DFT (r2SCAN) predicts that CuAu₄Al₂ (R3̄m) has a spectral position of the reflectivity minimum of 510 nm and a reflectivity at the dip of 58 %.

DFT (r2SCAN) predicts that Ru₅Rh (Amm2) has a Fermi-level DOS projected onto Ru 4d orbitals (per eV per Ru atom) of 0.72 and a Fermi-level DOS projected onto Rh 4d orbitals (per eV per Rh atom) of 0.69.

r²SCAN+U predicts that Ba3ZrV2O9 (C2) has an avg. Bader vol. (Ba) of 20.8 Å^3, an avg. Bader vol. (Zr) of 9.9 Å^3, an avg. Bader vol. (V) of 7.1 Å^3 and an avg. Bader vol. (O) of 12.5 Å^3.

DFT (r2SCAN) predicts that WRh₂Pt (Amm2) has a Fermi-level DOS projected onto W 5d orbitals (per eV per W atom) of 0.58, a Fermi-level DOS projected onto Rh 4d orbitals (per eV per Rh atom) of 0.76 and a Fermi-level DOS projected onto Pt 5d orbitals (per eV per Pt atom) of 0.43.

r²SCAN+rVV10 predicts that HgZnBr4 (I41/a) has a minimum zinc–bromine bond distance d_min of 2.42 Å and a minimum mercury–bromine bond distance d_min of 2.64 Å.

DFT (r2SCAN) gives Ta₂Cr₃Cu (P6₃/mmc) a net magnetization of 0.034 T and an electron spin polarisation at ε_F of -1 %.

r²SCAN+rVV10 predicts that bismuth diselenide (C2/m) has a hole density-of-states effective mass of 1.4 m0, a N_v at 300 K of 4.1e+19 cm^-3 and an E(VB) − E(VB−1) of 0.42 eV.

DFT (r2SCAN) gives La₂Zn₃In₃ (Pmmm) an imaginary part of the interband dielectric function at 3 eV of 6.4 and an imaginary part of the interband dielectric function at 5 eV of 7.6.